Simulation summary

hydroxylated α-Al₂O₃(0001) with 15.3 bridge-bonded OH per nm², after HF adsorption of 2.9 per nm², in-plane supercell area: 1.37 nm2 by r²SCAN+rVV10 (remark: a rebuilt layer, which a real surface needn't reach; from a provisional projection) -> arithmetic mean of the F-Al ICOHP over added F atoms bonded to 2 Al -4.88 eV, avg. F-Al bond order from ICOBI, added F on 2 Al 0.34